First-principles data

hexagonal BaCaSbH (space group No. 186) by HSE06 => theoretical smallest direct gap 2.267 eV
CsHg2AlTe4 (space group I222) by r²SCAN => bulk modulus 13 GPa
orthorhombic PbCd4Se5 (space group No. 44), -1.5% strain applied along the [001] axis by HSE06 => longest distance from Se to its first shell of neighbours 2.989 Å, mean transverse strain 0.650 %
monoclinic BeSnPSb (space group No. 9) by r²SCAN => mean distance from the Sb site to its 2 nearest neighbours 2.477 Å